Computed values

RPBE on rescaled r2SCAN geometries gives an additional O atom in a-Ru<sub>46</sub>W<sub>28</sub>N<sub>26</sub> (one simulated sample, most stable site, local environment of W at 1.95, 2.11 and 2.15 Å, neglecting zero-point motion) (remark: not checked against measurements; a site's energy may be too low, if the glass itself settled; a most stable site has a host atom moved to another place, and a lower one may have been missed; a learned potential made the glass) a solution energy E<sub>sol</sub> at the lowest-energy site (per atom, referenced to triplet O<sub>2</sub> gas) of -1.89 eV.

HSE06 on r2SCAN geometries predicts that a metal with a share of the trapped electrons at interstitial H (charge -1; with two electrons trapped on metals) in amorphous phase of In-Ga-Zn-O with 1:4:1 cation stoichiometry (remark: such values missed their lab check, which had only other elements; a learned potential made the glass; some sites may ionize in a larger cell; some sites aren't minima in HSE06; most sites include a lasting rearrangement of the glass; most sites are probably less stable than at charge +1) has a 33-site mean of the magnitude of C_Q = eQV_zz/h for In-115 where the atom in question is In of 323 MHz, a minimum magnitude of the ¹¹⁵In quadrupolar coupling constant C_Q over 33 In sites of 141 MHz, a highest absolute value of C_Q(¹¹⁵In) across 33 sites occupied by indium of 517 MHz, a 1σ spread in the magnitude of C_Q(¹¹⁵In) across 33 In sites of 85 MHz, a mean absolute ¹¹⁵In NQCC (C_Q) for the 9 sites with 3 O in the first coordination shell of 377 MHz and a mean absolute ¹¹⁵In NQCC (C_Q) for the 16 sites with 4 O in the first coordination shell of 320 MHz.

HSE06 on r2SCAN geometries gives an O atom (bonded to 1 In and 2 Ga; 2.79 Å from the defect) at an O vacancy holding one H (charge -1; as H on metal; the missing O was bonded to 1 In, 1 Ga and 1 Zn; nearest metals In at 1.8 Å, Zn at 2.1 Å, Ga at 2.3 Å, In at 3.2 Å and In at 3.3 Å) in amorphous phase of In-Ga-Zn-O with 2:3:1 cation stoichiometry (remark: such values missed their lab check; a learned potential made the glass; it may ionize in a larger cell; metals trap two of the electrons, and in HSE06 such forms are almost never as stable as charge +1; includes a lasting rearrangement of the glass) a ¹⁷O NMR quadrupolar coupling parameter C_Q of 5.74 MHz.

r²SCAN predicts that interstitial Fe in rhombohedral LaAlO3 (R-3c) (in the lowest form on its migration path) (remark: rough, as the host's stress is far from linear; a rival form or path lies close; the supercell may bias an open shell's anisotropy; not checked against measurements) has a lowest eigenvalue of the elastic dipole tensor in charge state +3, with the Fermi level at the VBM (positive for lattice expansion) of 16.5 eV, an intermediate principal component of the defect elastic dipole in charge state +3, Fermi energy at the valence-band maximum, positive for a defect that expands the host of 18.1 eV and a largest principal elastic dipole component, q = +3, Fermi level referenced to and set at the VBM (positive sign for lattice dilation) of 39.0 eV.